First-principles data

Within DFT-PBEsol, the band of the Si-O stretch of OH bonded to Si (mixed with the symmetric Si-O stretch of OH bonded to Si; motion of the slab's own bonds; the 3rd highest in wavenumber of 3 such; one mode per cell) at the reacting site after the step O-H* + SiMe3Cl → O-SiMe3* + HCl on amorphous SiO2 with a surface OH density of 4.1 nm⁻² (slab model with a cell area of 1.5 nm²) (remark: one small patch, and a learned potential made the glass; the product may have lower forms) is found to have a mean bond length ⟨r⟩ of the stretching bonds of 1.642 Å.
The band of the antisymmetric C-H stretch of CH3 bonded to N (the lower in wavenumber of 2 such; 2 modes per cell) at the reacting site after the step SiMe3(NMe2) → SiMe3* + NMe2* on bare GaAs(110) (1.4 nm² cell) was studied in r²SCAN+rVV10 (remark: the product may have lower forms), where its mean bond length ⟨r⟩ of the stretching bonds equals 1.102 Å and its Cartesian IFC between the bonded atoms in the bond direction equals 27.0 eV/Å².
Within rev-vdW-DF2, the band of the O-H stretch of weakly hydrogen-bonded OH bonded to Ga (one mode per cell) at the reacting site before the step O-SiH2(NHtBu)* + H2O → O-SiH2(OH)* + tBuNH2 (earlier: SiH2(NHtBu)2 binds at O-H and loses NHtBu as tBuNH2) on amorphous InGaZnO4 with 6.9 OH per nm² (1.2 nm² cell) (remark: one small patch, and a learned potential made the glass) is found to have a mean bond length ⟨r⟩ of the stretching bonds of 0.972 Å.
The band of the Si-N stretch of NH2 bonded to Si (3 modes per cell) at the reacting site before the step N-H* + Si(nPr)Cl3 → N-Si(nPr)Cl2* + HCl on (0001) face of beta-Si3N4 carrying 6.0 NH2 sites and 6.0 NH sites per nm² (slab model with a cell area of 1.5 nm²) was studied in DFT-PBEsol, where its mean bond length ⟨r⟩ of the stretching bonds equals 1.732 Å.
Within r²SCAN+rVV10, the band of the W-F stretch of F bonded to Mo and W (2 modes per cell) at the reacting site after the step WF6 → WF5* + F* on clean Mo(110) (slab model with a cell area of 1.1 nm²) (remark: the product may have lower forms) is found to have a mean bond length ⟨r⟩ of the stretching bonds of 1.977 Å and a Cartesian IFC between the bonded atoms in the bond direction of 12.8 eV/Å².
The band of the symmetric Ru-C stretch of CH bonded to two C and Ru (one mode per cell) at the reacting site after the step O-H* + RuCp2 → O-Ru(C5H5)* + CpH on hydroxylated α-Al2O3(0001) (15.3 bridging OH/nm²) (slab model with a cell area of 1.4 nm²) was studied in rev-vdW-DF2 (remark: the product may have lower forms), where its mean bond length ⟨r⟩ of the stretching bonds equals 2.118 Å.
The band of the C-H stretch of CH3 bonded to N (the 3rd highest in wavenumber of 3 such; one mode per cell) at the reacting site before the step NMe2* + H* → HNMe2 (earlier: HNMe2 dissociates at a bond to H) on clean Ir(111) (slab model with a cell area of 1.0 nm²) was studied in rev-vdW-DF2, where its mean bond length ⟨r⟩ of the stretching bonds equals 1.114 Å.
The band of the Hf-N stretch of N bonded to two C and Hf (mixed with the torsion of CH3 bonded to N; the lower in wavenumber of 2 such; one mode per cell) at the reacting site after the step Hf(NMe2)4 → Hf(NMe2)3* + NMe2* on Ru(0001), with a quarter layer of O in hcp hollows (2×2) (1.0 nm² cell) was studied in DFT-PBEsol (remark: the product may have lower forms), where its mean bond length ⟨r⟩ of the stretching bonds equals 2.070 Å.
The band of the antisymmetric Hf-O stretch of OH bonded to two Hf (mixed with the symmetric Hf-O stretch of OH bonded to two Hf; Hf-O stretch of OH bonded to two Hf; 2 modes per cell) at the reacting site after the step O-H* + O-HfCl3* → (O)2HfCl2* + HCl (earlier: HfCl4 binds at O-H and loses Cl as HCl; one surface proton had also moved) on HfO2(001) (monoclinic, hydroxylated, 7.6 bridging OH/nm²) (slab model with a cell area of 1.1 nm²) was studied in rev-vdW-DF2 (remark: the product may have lower forms), where its mean bond length ⟨r⟩ of the stretching bonds equals 2.142 Å.
Within r²SCAN+rVV10, the band of the O-H stretch of weakly hydrogen-bonded OH bonded to Al (3 modes per cell) at the reacting site before the step O-H* + Hf(NMe2)4 → O-Hf(NMe2)3* + HNMe2 on saturated AlN(10-10) with one Al–OH bond per topmost Al and one N–H bond per topmost N (slab model with a cell area of 0.9 nm²) is found to have a mean bond length ⟨r⟩ of the stretching bonds of 0.965 Å, a Cartesian IFC between the bonded atoms in the bond direction of 48.5 eV/Å² and a length of the H···O hydrogen bond of 2.35 Å.
Within DFT-PBEsol, the band of the Si-Si stretch of SiH2 bonded to two Si (mixed with the Si-Si stretch of SiH3 bonded to Si; one mode per cell) at the reacting site after the step Si2H6(g) → Si2H5* + H* (at the two atoms of one dimer (bare Si and bare Si)) on Si(001)-(2×1) surface terminated with hydrogen except at the reaction site (slab model with a cell area of 2.4 nm²) (remark: the product may have lower forms) is found to have a mean bond length ⟨r⟩ of the stretching bonds of 2.352 Å.
The band of the Mo-O stretch of O bonded to Mo (the higher in wavenumber of 2 such; one mode per cell) at the reacting site after the step S-H* + MoO2Cl2 → S-MoO2Cl* + HCl on SH/H-terminated Ge(100)-(2×1) (one of each per dimer, all SH on the same side of the dimer row) (slab model with a cell area of 1.3 nm²) was studied in DFT-PBEsol (remark: the product may have lower forms), where its mean bond length ⟨r⟩ of the stretching bonds equals 1.687 Å.